DFT results

Within PBE, a BaGa4(101) slab [No. 139] is found to have a surface energy γ of 0.7 J m⁻².

Within r2SCAN, Ba3BiAlO3 [No. 11] is found to have a net magnetization of 0.0 μ_B/atom.